Calculations on Ru2P [Fm-3m] with PBEsol yield an a-axis length of 5.490 Å. Calculations on ordered Cd0.8Hg0.2S [I-4m2] with PBE (remark: without LO-TO splitting) yield a highest optical phonon frequency at Γ of 275 cm^-1.